Simulation summary

PBE predicts that TiHfN (Pmn2_1) has a D(E) averaged from about 0.2 eV below to about 0.2 eV above E_F of 0.449 states/eV per atom. HSE06+D3(BJ) predicts that ordered Ba0.5Ca0.5TiO3 (P4/mmm) (biaxial ε_∥ = +0.5%, (001) plane) has a calculated smallest direct gap of 3.554 eV. PBE predicts that AlGa2As3 (P3m1) (biaxial ε_∥ = +0.8%, (0001) plane) has a V/N of 24.0 Å^3/atom. PBEsol predicts that MgY2S4 (Fd-3m) (on the lattice of MgSc2S4) (remark: without LO-TO splitting) has a highest optical phonon frequency at Γ of 419 cm-1. As measured, unstrained Cu (Fm-3m) has a band gap of 0 eV (a metal, no gap). LDA gives Cu (-0.8% [110] uniaxial strain) a calculated electronic band gap of 0.00 eV. PBEsol predicts that CoIrSi2 (P4/mmm) has a volumetric mass density of 10.85 g cm⁻³, an average nearest-neighbor distance of 2.438 Å, an a of 2.858 Å, a unit-cell edge length c of 5.760 Å and a mean distance between the iridium site and the 14 closest atoms of 2.701 Å. PBE gives CuNiRu (I4mm) (+0.5% [100] uniaxial strain) a V/N of 12.4 Å^3/atom. r2SCAN gives Ti (Fm-3m) (+0.8% uniaxial strain along [110]) a D(E) averaged from about 0.2 eV below to about 0.2 eV above E_F of 1.518 states/eV per atom and a mean magnitude of the group velocity on the Fermi surface of 3.650 10⁵ m/s. PBEsol gives MoWTiTa (Pmmn) a V/N of 16.0 Å^3/atom. HSE06@PBE predicts that ordered Mg0.4Cd0.4Hg0.2Te (P3m1) has a calculated electronic band gap of 0.96 eV. r2SCAN predicts that Al2O3 (Pna2_1) (biaxial ε_∥ = +2.4%, (010) plane) has a longest Al bond length in the first coordination shell of 2.276 Å and a strain perpendicular to the (010) plane of -1.759 %. SevenNet-l3i5 (machine-learned potential) gives Ru5Nb3TaTi (Pm) a formation energy from the elements of -0.35 eV/atom. r2SCAN predicts that ordered Sn0.5Si1.5GeC (Cmm2) (at a pressure of 7.5 GPa) has an a of 6.200 Å, a lattice parameter b of 7.598 Å, a unit-cell edge length c of 5.205 Å, a volumetric mass density of 5.042 g cm⁻³, an average nearest-neighbor distance of 2.044 Å and a distance from silicon to the closest atom in its first coordination shell of 1.872 Å. SevenNet-l3i5 (machine-learned potential) gives Ru2Co2Ni (R3m) (remark: without LO-TO splitting) a highest optical phonon frequency at Γ of 293 cm-1. PBEsol predicts that WTiO4 (I-4m2) (at 10 GPa) has an a of 3.864 Å, a unit-cell edge length c of 8.273 Å, a volumetric mass density of 7.951 g cm⁻³, an average nearest-neighbor distance of 1.932 Å, a distance from titanium to the closest atom in its first coordination shell of 1.932 Å and a longest Ti bond length in the first coordination shell of 2.062 Å. LDA predicts that NiNa2O2 (Immm) (+1% [100] uniaxial strain) has a calculated electronic band gap of 0.38 eV.